LDA+U gives Ba₂TiPbO₆ (space group Amm2) ((001) biaxial strain, ε = +1.5%) a theoretical electronic band gap of 0.55 eV.